1. Ta4N5 (tantalum nitride) (I4/m), (001) slab, 6.4 Å thick layer: PBE electron work function 2.82 eV
2. intermetallic TaAl (R-3m), (11-20) slab, 8.8 Å thick layer: r2SCAN electron work function 3.78 eV
3. VNbN2 (vanadium niobium nitride) (P3m1), (11-20) slab, 9.3 Å thick layer: PBE electron work function 3.83 eV
4. intermetallic Cu5Al (C2/m), (100) slab, 6.3 Å thick layer: PBE electron work function 4.77 eV
5. TiWC (titanium tungsten carbide) (P3m1), (11-20) slab, 6.0 Å thick layer: PBEsol electron work function 3.72 eV
6. Co2GeSi (P21), (100) surface, 13.5 Å film: PBE electron work function 4.29 eV
7. NbW2Mo2 (C2/m), (100) surface, 6.5 Å film: PBE electron work function 4.28 eV
8. Hf2TaS2Se4 (Cm), two-dimensional crystal, 1 layer thick: LDA electron work function 5.30 eV
9. intermetallic CrCo, (110)-cut slab, film thickness ~9 Å, {100}-oriented with respect to the parent cubic axes, W in place of the outermost Cr: LDA electron work function 4.91 eV
10. intermetallic Fe2CoMn (P4/mmm), (110) slab, 5.9 Å thick layer: PBE electron work function 4.71 eV
11. WS2 (tungsten disulfide), arsenic-for-sulfur substitution (As_{S}) in a sheet, 12.5% As doping: HSE06 electron work function 6.10 eV
12. ZrNiAl (P-62m), (10-10) surface, 5.9 Å film: PBEsol electron work function 3.68 eV